According to r2SCAN+D3(BJ), ordered GaTe0.25Se0.75 (P-3m1) (ordered P-3m1 structure with 0% unlike-atom pairs) has an energy relative to the P-3m1 order with 17% unlike pairs of -0.195 meV/atom.
At the r²SCAN level, Sn3S4Se2 (P3m1) (remark: doubtful: it includes the strain energy of another functional's geometry) shows an energy relative to the P-3m1 order with 17% unlike pairs of 2.037 meV/atom.